Calculated properties

Ba2UMnS4O2 in I4/mmm; PBEsol+SOC (remark: doubtful: the gap is so narrow that the bands may be inverted); direction-averaged hole mass m$_h$ (harmonic mean) 2.543 m₀
Zr$_5$In in P$\bar{6}$2m, hexagonal, Pb$_{\mathrm{In}}$, 1 in 6; DFT-PBEsol; mean density of states in a window of roughly ±0.4 eV centred on E$_F$ 1.051 states/eV per atom
Sc$_2$O$_2$ClBr, 2D form; DFT-r2SCAN (remark: doubtful); electron affinity χ 4.0 eV
CaMg$_5$Se$_6$ in C2/m, monoclinic; DFT-HSE06; theoretical largest E$_g$ near the Fermi energy 3.034 eV; theoretical energy gap between occupied and unoccupied states 3.034 eV
NbMo2 in P-3m1, (10-10) surface, 15.5 Å film; DFT-PBEsol; mean density of states in a window of roughly ±0.2 eV centred on E$_F$ 0.708 states/eV per atom
Ca$_3$Ag$_2$Zn$_2$P$_4$ in P$\bar{3}$m1, trigonal, neutral V$_{\mathrm{Zn}}$, 33-atom cell; DFT-PBEsol; mean density of states in a window of roughly ±0.4 eV centred on E$_F$ 0.244 states/eV per atom
Ba$_2$TaS$_2$Se$_2$ in I4/mmm, tetragonal, (1 0 0) surface, 9.5 Å film; DFT-HSE06; mean density of states in a window of roughly ±0.2 eV centred on E$_F$ 0.213 states/eV per atom
MgCdZn2Te4 in P3m1, (11-20) surface, 11.0 Å film; r²SCAN+rVV10; specific surface energy 0.4 J/m^2
Ca$_2$CdAsBi in Cmc2$_1$, orthorhombic, (0 1 0) surface, 8.1 Å film; N12; theoretical E$_g$^dir 0.451 eV
NpAl$_4$ in Imma, orthorhombic; PET-OMat-S (machine-learned potential) (remark: not the ground state); volume per atom 19 Å³/atom
MgPb$_3$Sn$_2$Te$_6$ in P$\bar{1}$, triclinic, Sb$_{\mathrm{Te}}$ (next to 3 Pb and 3 Sn), 1 in 18; PET-OMAD-S (machine-learned potential); substitution energy E$_{sub}$ 0.8 eV
1T-tin(IV) selenide, Ge$_{\mathrm{Se}}$, 1 in 18; DFT-HSE06; theoretical energy gap between occupied and unoccupied states 0.000 eV
LiZr$_3$ in I4/mmm, tetragonal, W$_{\mathrm{Li}}$, 1 in 8; SevenNet-l3i5 (machine-learned potential); substitution energy E$_{sub}$ 0.6 eV
Zr$_3$Au$_2$In in P4/mmm, tetragonal, neutral V$_{\mathrm{In}}$, 24-atom cell; DFT-HSE06; mean density of states in a window of roughly ±0.4 eV centred on E$_F$ 0.815 states/eV per atom
Ca$_2$PtAu in P4/mmm, tetragonal, Cu$_{\mathrm{Au}}$, 1 in 8; DFT-HSE06; mean density of states in a window of roughly ±0.4 eV centred on E$_F$ 0.365 states/eV per atom
YSc$_2$S$_3$ in P$\bar{3}$m1, trigonal, (11$\bar{2}$0) surface, 5.6 Å film; DFT-r2SCAN; average nearest-neighbour interatomic distance 2.562 Å; height difference between the highest and lowest nuclei in the film 3.909 Å; smallest interatomic separation 2.448 Å
La$_2$YLuO$_6$ in P2$_1$/c, monoclinic; DFT-r2SCAN; unit-cell edge length a 5.850 Å; unit cell dimension b 6.051 Å; length of lattice vector c 10.27 Å
CuSiO$_3$ (copper metasilicate) in Pmma, orthorhombic; evGW@r²SCAN (remark: not the ground state); theoretical energy gap between occupied and unoccupied states 6.386 eV
Al5N4As in Cm, neutral Al vacancy (next to 3 N), 30-atom cell; DFT-r2SCAN; mean radial shift ⟨Δr⟩ of the defect's first neighbours (negative if inward) 0.251 Å; maximum change in position of a host atom 0.549 Å
La$_5$Pd$_2$Au in I4/mcm, tetragonal; MS-B86bl; mean density of states in a window of roughly ±0.4 eV centred on E$_F$ 1.091 states/eV per atom
CdMg$_3$Te$_4$ in Pmm2, orthorhombic; PET-OMat-S (machine-learned potential); volume per atom 35 Å³/atom
Ba6NO3F2 in C2/m, (010) surface, 5.9 Å film; vdW-DF-C09; mean density of states in a window of roughly ±0.2 eV centred on E$_F$ 0.136 states/eV per atom
MgCd2SnO4 in Amm2, neutral Mg-on-Cd antisite, 32-atom cell; GW (G₀W₀@r²SCAN) (remark: doubtful: a label or description may not fit the structure that was computed); theoretical largest E$_g$ near the Fermi energy 1.533 eV
MgAu5Ag2 in C2/m, neutral Mg vacancy, 32-atom cell, from the pure elements; DFT-PBEsol (remark: doubtful); defect formation enthalpy ΔH$_f$ 2.2 eV